According to PBEsol ΔSCF on r2SCAN+rVV10 geometries, an O atom (bonded to Ru; one of 2 alike) of intact adsorbed RuO4 on bare anatase TiO2(101) (coverage 0.86 per nm²) (remark: its lab check passed, but had no case like this; less sure, as electrons probably drifted into a level that the hole pulls down) has an EB(O 1s) (adsorbate-free surface E_vac = 0, calibrated to one experimental line) of 537.88 eV and an O 1s BE shift from the substrate signal of 2.21 eV.